Al4SnO7 (Pmn21), (210) surface, ending in AlO3 over Al, from the bulk band edges; hybrid DFT (HSE06); ionisation energy: 7.6 eV
Zr2Pt2GaBi (I-42d), Ga vacancy; DD-RSH-CAM (remark: further charges may be stable); trap level Et − Ev (+/0): 0.31 eV; trap depth Ec − Et (+/0): 0.74 eV; trap level Et − Ev (0/−): 0.64 eV; trap depth Ec − Et (0/−): 0.42 eV; trap level Et − Ev (−/2−): 0.72 eV; trap depth Ec − Et (−/2−): 0.34 eV
Na3SiSe4 (No. 14), As_{Se}, site 4e at 0.48 0.15 0.22, in the growth that favours it most; r2SCAN+rVV10 with HSE06 band edges; formation energy at the VBM for charge state +1: 0.83 eV; formation energy at the VBM for charge state 0: 1.40 eV; formation energy at the VBM for charge state -1: 2.94 eV
AlAgTeS (110) surface (No. 9), terminated by Te over Al, from the bulk band edges; hybrid DFT (HSE06); ionisation energy: 6.1 eV
ternary skutterudite Rh2Ge3Se3, V_{Rh}, site 18f at 0.0 0.5 0.25, in the growth that favours it most; r2SCAN with HSE06 band edges; formation energy at the VBM for charge state 0: 2.51 eV; formation energy at the VBM for charge state -1: 2.52 eV; formation energy at the VBM for charge state -2: 2.98 eV; formation energy at the VBM for charge state -3: 3.56 eV
Zn2GeSiAs4 (001) surface (No. 82), terminated by half a layer of ZnGe over 2 As, from the bulk band edges; hybrid DFT (HSE06); ionisation energy: 4.6 eV
Ba0.938Ru0.062O (Fm-3m), random alloy; DFT (r2SCAN); atomic volume: 21 A^3/atom
SrCaC2O6 (No. 26), Cl_{O}, site 2b at 0.5 0.15 0.88; hybrid DFT (HSE06) (remark: further charges may be stable); trap level Et − Ev (+/0): 3.88 eV; trap depth Ec − Et (+/0): 2.91 eV; trap level Et − Ev (0/−): 3.90 eV; trap depth Ec − Et (0/−): 2.88 eV